compound	case	functional	remark	result
the gas-phase ligand exchange Rh(CH2CHCH2)(CO)2 + In(CH3)3 → Rh(CH3)(CO)2 + In(CH2CHCH2)(CH3)2	-	ωB97M-V//ωB97X-D3(BJ)	not checked against measurements	reaction enthalpy at 298 K 158.0 kJ/mol; Gibbs energy of reaction at 100 °C and 1 bar 147.9 kJ/mol; Gibbs energy of reaction at 200 °C and 1 bar 145.5 kJ/mol; Gibbs energy of reaction at 300 °C and 1 bar 143.2 kJ/mol; Gibbs energy of reaction at 400 °C and 1 bar 140.9 kJ/mol
gas-phase abstraction MoH2(EtCp)2 + CH3 → MoH2(cyclo[C(CHCH3)CHCHCHCH])(EtCp) + CH4	-	r2SCAN-D4//ωB97X-D3(BJ)	the same calculation in ωB97M-V missed its lab check on transition metals' reaction enthalpies	reaction enthalpy at 298 K -73.7 kJ/mol
protonolysis reaction IrCl(CO)3(g) + HI(g) → IrI(CO)3(g) + HCl(g)	-	PBE0-D3(BJ)//ωB97X-D3(BJ)	the same calculation in ωB97M-V missed its lab check on transition metals' reaction enthalpies	reaction enthalpy at 298 K -38.4 kJ/mol
gas-phase reaction Pt(NH<sub>2</sub>)Cl(CO)<sub>2</sub> + NH<sub>3</sub> → Pt(NH<sub>2</sub>)<sub>2</sub>(CO)<sub>2</sub> + HCl	-	r2SCAN-D4//ωB97X-D3(BJ)	the same calculation in ωB97M-V missed its lab check on transition metals' reaction enthalpies	reaction enthalpy at 298 K 86.8 kJ/mol
gas-phase reaction TiH<sub>3</sub>I + H<sub>2</sub> → TiH<sub>4</sub> + HI	-	PBE0-D3(BJ)//ωB97X-D3(BJ)	the same calculation in ωB97M-V missed its lab check on transition metals' reaction enthalpies	reaction enthalpy at 298 K 186.6 kJ/mol
gas-phase reaction MoH2Cp2 + Si(CH3)(OSiH3)3 → MoH2(CH3)Cp + Si(OSiH3)3(cyclo[CHCHCHCHCH])	second reactant: a molecular model of a methyl; surface modeled: a low-k organosilicate	PBE0-D3(BJ)//ωB97X-D3(BJ)	not checked against measurements	reaction enthalpy at 298 K 305.0 kJ/mol
gas-phase ligand-exchange reaction Ir(CH<sub>2</sub>CHCH<sub>2</sub>)(CO)<sub>3</sub> + SiH<sub>3</sub>N(CH<sub>3</sub>)<sub>2</sub> → Ir(N(CH<sub>3</sub>)<sub>2</sub>)(CO)<sub>3</sub> + SiH<sub>3</sub>CH<sub>2</sub>CHCH<sub>2</sub>	-	PBE0-D3(BJ)//ωB97X-D3(BJ)	not checked against measurements	reaction enthalpy at 298 K 83.0 kJ/mol
gas-phase oxidative addition CuCp + CH3CH2I → Cu(C2H5)CpI	-	ωB97M-V//ωB97X-D3(BJ)	this method missed its lab check on transition metals' reaction enthalpies; a species has a lower, rearranged form	reaction enthalpy at 298 K -75.6 kJ/mol; Gibbs energy of reaction at 100 °C and 1 bar -18.0 kJ/mol; Gibbs energy of reaction at 200 °C and 1 bar -1.7 kJ/mol; Gibbs energy of reaction at 300 °C and 1 bar 14.5 kJ/mol; Gibbs energy of reaction at 400 °C and 1 bar 30.7 kJ/mol
gas-phase ligand exchange between RuH(O)F<sub>3</sub> and AlH<sub>3</sub> to form RuH<sub>2</sub>(O)F<sub>2</sub> and AlH<sub>2</sub>F	-	ωB97M-V//ωB97X-D3(BJ)	not checked against measurements; a species has a lower, rearranged form	reaction enthalpy at 298 K -231.9 kJ/mol; Gibbs energy of reaction at 100 °C and 1 bar -238.3 kJ/mol; Gibbs energy of reaction at 200 °C and 1 bar -240.0 kJ/mol; Gibbs energy of reaction at 300 °C and 1 bar -241.7 kJ/mol; Gibbs energy of reaction at 400 °C and 1 bar -243.4 kJ/mol
the gas-phase protolysis BBr3 + PH3 → BBr2PH2 + HBr	-	PW6B95-D3(BJ)//ωB97X-D3(BJ)	-	reaction enthalpy at 298 K 45.0 kJ/mol
gas-phase ligand exchange between Hf(CH<sub>3</sub>)<sub>2</sub>F<sub>2</sub> and Al(CH<sub>3</sub>)<sub>3</sub> to form Hf(CH<sub>3</sub>)<sub>3</sub>F and Al(CH<sub>3</sub>)<sub>2</sub>F	-	r2SCAN-D4//ωB97X-D3(BJ)	not checked against measurements	reaction enthalpy at 298 K 35.5 kJ/mol
Pt(PF<sub>3</sub>)<sub>3</sub> + CH<sub>3</sub>CH<sub>2</sub>I → Pt(C<sub>2</sub>H<sub>5</sub>)I(PF<sub>3</sub>)<sub>3</sub> (gas phase, oxidative addition)	-	r2SCAN-D4//ωB97X-D3(BJ)	the same calculation in ωB97M-V missed its lab check on transition metals' reaction enthalpies; the path may end in a higher isomer of the product	reaction enthalpy at 298 K -56.1 kJ/mol
protonolysis reaction SnCl<sub>4</sub> + (CH<sub>3</sub>)<sub>3</sub>CNH<sub>2</sub> → Sn((CH<sub>3</sub>)<sub>3</sub>CNH)Cl<sub>3</sub> + HCl in the gas phase	-	r2SCAN-D4//ωB97X-D3(BJ)	-	reaction enthalpy at 298 K 57.3 kJ/mol
Ni(tmeda)Cl<sub>2</sub> + Cl → Ni(CH<sub>3</sub>N(CH<sub>3</sub>)CH<sub>2</sub>CHN(CH<sub>3</sub>)CH<sub>3</sub>)Cl<sub>2</sub> + HCl in the gas phase	tmeda: tetramethylethylenediamine	ωB97M-V//ωB97X-D3(BJ)	this method missed its lab check on transition metals' reaction enthalpies; spin-contaminated	reaction enthalpy at 298 K -56.1 kJ/mol; Gibbs energy of reaction at 100 °C and 1 bar -70.7 kJ/mol; Gibbs energy of reaction at 200 °C and 1 bar -74.3 kJ/mol; Gibbs energy of reaction at 300 °C and 1 bar -77.9 kJ/mol; Gibbs energy of reaction at 400 °C and 1 bar -81.4 kJ/mol
the gas-phase ligand exchange HfCl4 + Ga(CH3)3 → Hf(CH3)Cl3 + Ga(CH3)2Cl	-	CCSD(T)//ωB97X-D3(BJ)	not checked against measurements	reaction enthalpy at 298 K 38.7 kJ/mol
gas-phase oxidative addition Rh(MeCp) + SiHCl3 → RhH(SiCl3)(MeCp)	-	r2SCAN-D4//ωB97X-D3(BJ)	the same calculation in ωB97M-V missed its lab check on transition metals' reaction enthalpies; an atom bridges the metal and another atom in the product	reaction enthalpy at 298 K -259.1 kJ/mol
gas-phase protonolysis CpIn + CH<sub>3</sub>CH<sub>2</sub>OH → In(CH<sub>3</sub>CH<sub>2</sub>O) + CpH	-	CCSD(T)//ωB97X-D3(BJ)	-	reaction enthalpy at 298 K 74.3 kJ/mol
gas-phase protolysis WH2Cp2 + CH3C(O)OH → WH(CH3C(O)O)Cp2 + H2	-	PW6B95-D3(BJ)//ωB97X-D3(BJ)	the same calculation in ωB97M-V missed its lab check on transition metals' reaction enthalpies	reaction enthalpy at 298 K -18.4 kJ/mol
gas-phase protolysis Cu(acac)2 + (CH3)2NNH2 → Cu(CH3N(CH3)NH)(acac) + Hacac	Hacac: acetylacetone (enol), acac: acetylacetonate	PW6B95-D3(BJ)//ωB97X-D3(BJ)	the same calculation in ωB97M-V missed its lab check on transition metals' reaction enthalpies	reaction enthalpy at 298 K 66.1 kJ/mol
the gas-phase abstraction GaF3 + GeH3 → GaF2 + GeH3F	-	PW6B95-D3(BJ)//ωB97X-D3(BJ)	-	reaction enthalpy at 298 K -27.0 kJ/mol
gas-phase ligand exchange Ni(CH2CHCH2)Cp + SiH2I2 → NiCpI + SiH2ICH2CHCH2	-	ωB97M-V//ωB97X-D3(BJ)	not checked against measurements	reaction enthalpy at 298 K -28.3 kJ/mol; Gibbs energy of reaction at 100 °C and 1 bar -39.3 kJ/mol; Gibbs energy of reaction at 200 °C and 1 bar -41.4 kJ/mol; Gibbs energy of reaction at 300 °C and 1 bar -43.2 kJ/mol; Gibbs energy of reaction at 400 °C and 1 bar -44.9 kJ/mol
gas-phase reaction TaBr<sub>2</sub>Cl<sub>3</sub> + HCl → TaBrCl<sub>4</sub> + HBr	-	PBE0-D3(BJ)//ωB97X-D3(BJ)	the same calculation in ωB97M-V missed its lab check on transition metals' reaction enthalpies	reaction enthalpy at 298 K -0.7 kJ/mol
reaction Al(CH<sub>3</sub>)<sub>3</sub>(g) + Si<sub>2</sub>Cl<sub>6</sub>(g) → Al(SiCl<sub>3</sub>)(CH<sub>3</sub>)<sub>2</sub>(g) + SiCl<sub>3</sub>CH<sub>3</sub>(g)	-	r2SCAN-D4//ωB97X-D3(BJ)	not checked against measurements	reaction enthalpy at 298 K -34.6 kJ/mol
gas-phase protolysis ScCp2Cl + HCl → ScCpCl2 + CpH	-	ωB97M-V//ωB97X-D3(BJ)	this method missed its lab check on transition metals' reaction enthalpies	reaction enthalpy at 298 K 1.8 kJ/mol; Gibbs energy of reaction at 100 °C and 1 bar -14.9 kJ/mol; Gibbs energy of reaction at 200 °C and 1 bar -19.1 kJ/mol; Gibbs energy of reaction at 300 °C and 1 bar -23.1 kJ/mol; Gibbs energy of reaction at 400 °C and 1 bar -26.9 kJ/mol